Simulation summary

| Crystal | Space group | Theory | Result |
|---|---|---|---|
| Ti3VIr2 | P-3m1, no. 164 | r2SCAN | plasma frequency 3.40 eV; rms Fermi velocity 3.22 ×10⁵ m/s; resistivity times mean free path 16.2 ×10⁻¹⁶ Ω m²; lowest plasma frequency 3.37 eV; highest plasma frequency 3.42 eV; resistivity times mean free path along best axis 15.5 ×10⁻¹⁶ Ω m² |
| ScZrPd2 | P4/mmm, no. 123 | r2SCAN | mean Bader basin volume (Sc) 10.6 Å³; mean Bader basin volume (Zr) 15.2 Å³; mean Bader basin volume (Pd) 23.5 Å³ |
| NiCoS4 | P2/m | r2SCAN+rVV10 | elastic constant (C44) 65.3 GPa; elastic constant (C55) 11.6 GPa; elastic constant (C66) 22.0 GPa; elastic constant (C15) -0.2 GPa; elastic constant (C25) -8.1 GPa; elastic constant (C35) 6.5 GPa |
| Sc2FeAl8 | P4/mmm, no. 123 | r2SCAN | electrons per atom (filled shells, Sc 3d) 2.2; band centre from the Fermi level (filled shells, Sc 3d) -2.10 eV; electrons per atom (filled shells, Fe 3d) 7.1; band centre from the Fermi level (filled shells, Fe 3d) -2.01 eV; electrons per atom (filled shells, Al 3p) 2.2; band centre from the Fermi level (filled shells, Al 3p) -3.56 eV |
| Y2Pd4InGa3 | P-4m2 | r2SCAN | permittivity at 633 nm (ε1) -8.6; permittivity at 633 nm (ε2) 9.7 |
| BaAg3Sn2 | C2/m, no. 12 | r2SCAN | resistivity times mean free path along worst axis 41.7 ×10⁻¹⁶ Ω m² |
| RbBaPuCl6 | P-31c, no. 163 | r2SCAN+rVV10 | nearest neighbours (Pu–Cl) 2.73 Å; nearest neighbours (Ba–Cl) 3.07 Å; nearest neighbours (Rb–Cl) 3.25 Å |
| K2BeSnSe4 | I-4, no. 82 | r2SCAN+rVV10 | electron mass (in the ab plane) 0.48 m_e; electron mass (along c) 0.47 m_e |
| BaPt6Ga4 | P-6m2, no. 187 | r2SCAN | states at the Fermi level per eV per atom of its element (Ba 5d) 0.57; states at the Fermi level per eV per atom of its element (Pt 5d) 0.36; states at the Fermi level per eV per atom of its element (Ga 4s) 0.081; states at the Fermi level per eV per atom of its element (Ga 4p) 0.36 |
| AgBi2RuO8 | Cmmm, no. 65 | r2SCAN | largest spin moment within a sphere 1.26 μB |
| Ba8InAl2 | Immm | r2SCAN | plasma frequency 1.48 eV; rms Fermi velocity 2.80 ×10⁵ m/s; resistivity times mean free path 67.8 ×10⁻¹⁶ Ω m²; lowest plasma frequency 1.24 eV; highest plasma frequency 1.79 eV; resistivity times mean free path along best axis 50.3 ×10⁻¹⁶ Ω m² |
| Ag3Zn8Ga2 | R-3m, no. 166 | r2SCAN | volume 16.1 Å³ per atom |
| CaMn2PN | Cmcm, no. 63 | r2SCAN | hole mass (along c) 0.31 m_e; hole mass (along a) 1.3 m_e; hole mass (along b) 16 m_e |
| FeZn2 | Cmcm, no. 63 | r2SCAN | field gradient Vzz (Fe) 2.02 ×10²¹ V/m²; field gradient's asymmetry (Fe) 0.47 |
| Mo3Ga8 | C2/m, no. 12 | r2SCAN | absorption of a small sphere in water (400 to 700 nm) 5.8 μm²/μm³; absorption of a small sphere in water (700 to 1350 nm) 1.7 μm²/μm³ |
| Sc5NiCu4 | P4/mmm | r2SCAN | volume 16.7 Å³ per atom |